crystal & symmetry & system & functional & result \\
\hline
Cd2ZnTe2Se & Imm2 & - & r²SCAN & volume per atom 31 Å³ per atom \\
tetragonal Cu24NiSn4W3S32 & I-42m & - & r²SCAN & density ρ 5.08 g/cc; energy above the convex hull of competing phases 42 meV atom⁻¹; E_coh 4.01 eV atom⁻¹; N(EF) 0.19 per eV per atom \\
monoclinic Mg2ZnSe2S & P2_1 & - & r2SCAN+rVV10 & volume per atom 24 Å³ per atom \\
monoclinic MgIn3Ru4O16 & P2 & - & r²SCAN & maximum local moment m_max 1.29 μ_B; saturation magnetization 0.00 T; Fermi-level spin polarization magnitude 0.00 %; energy of the lowest non-ferromagnetic order relative to the ferromagnetic state -57 meV per magnetic atom \\
Tm3NiAl3Si2 & P-62m & - & r2SCAN+rVV10 & volume per atom 18 Å³ per atom \\
MgZnSi2As4 & I-4 & - & HSE & calculated lowest direct bandgap 1.81 eV \\
PtGeS & Pca21 & temperature: 300 & Boltzmann equation in the hybrid HSE06 & average κL at 300 K (HSE06, BTE) 27.98 W/(m·K); lattice thermal conductivity along the least conductive direction at 300 K (BTE, HSE06) 24.18 W/(m·K); κL,max/κL,min at 300 K (HSE06, BTE) 1.29; mean frequency-normalised phonon linewidth at 300 K from HSE06 Boltzmann transport 0.20 %; coherence (tunnelling) conductivity normalised to total κL at 300 K (HSE06 + BTE) 0.00 % \\
tetragonal Ti2Pd9Pb & P4/mmm & - & r²SCAN & density ρ 11.29 g/cc; energy above the convex hull of competing phases 0 meV atom⁻¹; E_coh 4.64 eV atom⁻¹; N(EF) 0.11 per eV per atom \\